Calculated properties

crystal; functional; remark; result
F-43m InSb(110) on Fm-3m SrTe(100), fit 2; r²SCAN+rVV10 with HSE06 band edges; -; "valence-band edge of the film above that of the substrate 0.398 eV; conduction-band edge of the film above that of the substrate -1.71 eV"
PtS2(0001) (P-3m1) grown on SrSb2O6(11-20) (P-31m); r²SCAN+rVV10 with HSE06 band edges; -; "valence-band edge of the film above that of the substrate 2.68 eV; conduction-band edge of the film above that of the substrate -0.979 eV"
Rb2S3(110) (Cmc21) grown on Si(100) (Fd-3m), fit 2; r²SCAN+rVV10 with HSE06 band edges; -; "valence-band edge of the film above that of the substrate -0.631 eV; conduction-band edge of the film above that of the substrate 0.648 eV"
F-43m TiPtGe(110) on F-43m BN(110); r²SCAN+rVV10 with HSE06 band edges; -; "valence-band edge of the film above that of the substrate 2.38 eV; conduction-band edge of the film above that of the substrate -1.91 eV"
NaH(100) (Fm-3m) grown on CdSe(10-10) (P63mc); r²SCAN+rVV10 with HSE06 band edges; -; "valence-band edge of the film above that of the substrate -1.15 eV; conduction-band edge of the film above that of the substrate 2.28 eV"
MgTe(10-10) (P63mc) grown on CaPdF6(10-11) (R-3), fit 2; r²SCAN+rVV10 with HSE06 band edges; -; "valence-band edge of the film above that of the substrate 2.94 eV; conduction-band edge of the film above that of the substrate 1.62 eV"
CdSnAs2(110) (I-42d) grown on CuInTe2(110) (I-42d); r²SCAN+rVV10 with HSE06 band edges; -; "valence-band edge of the film above that of the substrate -0.0843 eV; conduction-band edge of the film above that of the substrate -0.724 eV"
KPrS2(10-11) (R-3m) grown on Si(110) (Fd-3m), fit 3; r²SCAN+rVV10 with HSE06 band edges; 4f levels left out; "valence-band edge of the film above that of the substrate -1.95 eV; conduction-band edge of the film above that of the substrate 0.00707 eV"
ZnS(100) (F-43m) grown on MgIn2S4(100) (Fd-3m); r²SCAN+rVV10 with HSE06 band edges; -; "valence-band edge of the film above that of the substrate 0.0960 eV; conduction-band edge of the film above that of the substrate 0.773 eV"
CuAlO2(01-12) (R-3m) grown on AgI(100) (F-43m); r²SCAN+rVV10 with HSE06 band edges; -; "valence-band edge of the film above that of the substrate -0.441 eV; conduction-band edge of the film above that of the substrate 0.780 eV"
C2/c Y2SiO5(10-1) on P4/nmm PrOI(001); r²SCAN+rVV10 with HSE06 band edges; 4f levels left out; "valence-band edge of the film above that of the substrate -0.357 eV; conduction-band edge of the film above that of the substrate 1.88 eV"
CaCN2(01-12) (R-3m) grown on SiO2(110) (I-42d); r²SCAN+rVV10 with HSE06 band edges; -; "valence-band edge of the film above that of the substrate 2.80 eV; conduction-band edge of the film above that of the substrate -0.175 eV"
Fd-3m Si(110) on R3c BiAlO3(11-20); r²SCAN+rVV10 with HSE06 band edges; -; "valence-band edge of the film above that of the substrate 2.76 eV; conduction-band edge of the film above that of the substrate 0.196 eV"
P63mc MgTe(10-10) on Fd-3m Si(100), fit 2; r²SCAN+rVV10 with HSE06 band edges; -; "valence-band edge of the film above that of the substrate -1.01 eV; conduction-band edge of the film above that of the substrate 0.983 eV"
BaS(100) (Fm-3m) grown on ZnF2(110) (P42/mnm); r²SCAN+rVV10 with HSE06 band edges; -; "valence-band edge of the film above that of the substrate 4.43 eV; conduction-band edge of the film above that of the substrate 1.34 eV"
P-3m1 CaMg2N2(0001) on R-3 CrGeTe3(0001); r²SCAN+rVV10 with HSE06 band edges; -; valence-band edge of the film above that of the substrate 0.0688 eV